## tetragonal perovskite SrSnO3, uniaxially strained by -2.4% along [110]
rigid-ion Morse (force field) results
E(ε) − E(0): 5.807 meV per atom
stress along the uniaxial loading direction (positive for tension): -5.917 GPa

## GaAl2P3 (gallium aluminum phosphide) in P3m1, +1.6% [0001] uniaxial strain, lateral dimensions fixed
GGA-PBEsol results
E(ε) − E(0): 2.608 meV per atom
stress along the uniaxial loading direction (positive for tension): 2.632 GPa

## intermetallic Ag8Ni in I4/mmm, (001)-plane biaxial strain: +3%, cell clamped out of plane
MACE-MPA-0 (machine-learned potential) results
E(ε) − E(0): 15.75 meV per atom
average in-plane normal stress (+ tensile, − compressive): 4.449 GPa

## NbTe4 (niobium telluride) in P4/mcc, uniaxially strained by +0.75% along [001]
r²SCAN results
E(ε) − E(0): 0.445 meV per atom
stress along the uniaxial loading direction (positive for tension): 0.687 GPa